compound & space group & functional & ΔH$_{f}$ [eV atom⁻¹] \\
\hline
MoNi$_{5}$Zn$_{4}$ & P4/mmm & r²SCAN & -0.2 \\